Task: estimate the RPBE result for ZnSe (F-43m) (in shear on (111) along [1-10], other stresses relaxed) (remark: not checked against measurements).
Answer: shear strain (engineering) at peak stress 38.5 %

Task: estimate the RPBE result for Zr (P63/mmc) (in shear on (0001) along [1-100], other stresses relaxed) (remark: not checked against measurements).
Answer: shear strain (engineering) at peak stress 15.8 %

Task: estimate the optB88-vdW result for WS2 (P63/mmc) (2H polytype, in shear on (0001) along [1-100], other stresses relaxed) (remark: not checked against measurements; the crystal gives way abruptly).
Answer: shear strain (engineering) at peak stress 5.2 %